{"compound": "Mg3TeSe2", "space_group": "P3m1", "method": "HSEsol", "theoretical bandgap [eV]": 2.44}
{"compound": "KAg2VS4", "space_group": "P2", "method": "DFT-HSE06", "theoretical bandgap [eV]": 1.56}
{"compound": "Ba3In2O5Cl2", "space_group": "I4/mmm", "method": "DFT-HSE06", "theoretical bandgap [eV]": 2.93}
{"compound": "K2MnO3", "space_group": "Cmcm", "method": "r²SCAN+rVV10", "theoretical bandgap [eV]": 2.66}